First-principles data

1. ZrCl4/RuO2(110), clean surface, molecularly adsorbed at 0.85 per nm²: r2SCAN+rVV10 (remark: partly dissociated, with a bond stretched by over 18%; the slab's magnetism is unchecked; the slab's magnetism is probably much exaggerated) minimum Cl-Ru distance between adsorbate Cl and surface Ru 2.38 Å, minimum Zr-O distance between adsorbate Zr and surface O 2.09 Å, maximum change in Zr–Cl bond length upon adsorption 0.439 Å
2. BCl3 on unpassivated, bare Ru(10-10), molecularly adsorbed at 1.09 per nm²: r2SCAN+rVV10 (remark: at best metastable, as a reacted form is lower in r2SCAN+rVV10) minimum Cl-Ru distance between adsorbate Cl and surface Ru 2.45 Å, minimum B-Ru distance between adsorbate B and surface Ru 2.12 Å, maximum change in B–Cl bond length upon adsorption 0.291 Å